When the etch step (*O)2Si(OH)2 + H2O(g) + H2O(g) → (*O)Si(OH)3 + *OH + H2O(g) (H2O breaking the Si-O back bond, with a second H2O as the proton's relay; once the site has reacted with 1 H2O) on amorphous SiO₂ with a free OH density of 1.4 nm⁻² (at the Si that starts bonded to O at 1.61, O at 1.63, O at 1.63 and O at 1.64 Å, whose 1.61 Å bond breaks, 1.45 nm² cell) is calculated with transition-state theory on HSE06-D3(BJ)//r²SCAN+rVV10 with a ωB97M-V cluster correction (remark: r2SCAN+rVV10 missed its lab check on barriers; a higher saddle may lie on the way; one patch of a glass that a learned potential made; one site of one small amorphous model; the barrier may be largely the molecule's release from another site; the saddle may be that of another motion; the surface is metastable, as it has a lower form), the log10 of the rate constant of crossing the barrier in s⁻¹ (from the adsorbed state, 25 °C) is -29.1, the log10 of the rate constant of crossing the barrier in s⁻¹ (from the adsorbed state, 250 °C) is -10.9 and the log10 of the rate constant of crossing the barrier in s⁻¹ (from the adsorbed state, 600 °C) is -1.2.
When the reaction Cl* + H* → HCl(g) (recombinative desorption) at the two atoms of one dimer (Ge-Cl and Sn-H) on otherwise Cl-covered Ge(001)-2×1 (2.56 nm² cell) is calculated with transition-state theory on r²SCAN+rVV10 (remark: this method missed its lab check on barriers; the products lie above the transition state), the log10 of the rate constant of crossing the barrier in s⁻¹ (300 °C) is 1.3, the log10 of the rate constant of crossing the barrier in s⁻¹ (400 °C) is 3.1 and the log10 of the rate constant of crossing the barrier in s⁻¹ (500 °C) is 4.4.
When the reaction N-Si(SiCl3)Cl2* + N2H4 → N-Si(SiCl3)Cl(NHNH2)* + HCl (co-reactant's ligand exchange; following N-H* + Si2Cl6 → N-Si(SiCl3)Cl2* + HCl; the grafted Si is bonded to one NH of the surface; SiCl3 = trichlorosilyl) on NH₂/NH-terminated β-Si₃N₄(0001) (6.0 NH₂ nm⁻², 6.0 NH nm⁻²) (1.50 nm² cell) is calculated with transition-state theory on r²SCAN+rVV10 (remark: this method missed its lab check on barriers; a higher saddle may lie on the way; the products lie above the transition state), the log10 of the rate constant of crossing the barrier in s⁻¹ (from the adsorbed state, 300 °C) is 6.3 and the log10 of the rate constant of crossing the barrier in s⁻¹ (from the adsorbed state, 400 °C) is 7.5.
When the reaction SiH2CH3* → SiH(CH3)* + H* (decomposition of an adsorbed fragment; the group's H moves to a surface Ge atom that is bonded to its site, and its Si atom bonds to a surface Ge atom that is bonded to its site) at neighbouring atoms of two dimers in one row (Ge-SiH2CH3 and Ge-H) on otherwise clean Ge(001)-(2×1) surface (2.56 nm² cell) is calculated with transition-state theory on HSE06-D3(BJ)//r²SCAN+rVV10 (remark: r2SCAN+rVV10 missed its lab check on barriers; a state with two lone dangling bonds may have a lower, spin-polarized form; the reference surface relaxed to a lower form), the log10 of the rate constant of crossing the barrier in s⁻¹ (300 °C) is 7.5, the log10 of the rate constant of crossing the barrier in s⁻¹ (400 °C) is 8.3 and the log10 of the rate constant of crossing the barrier in s⁻¹ (500 °C) is 8.8.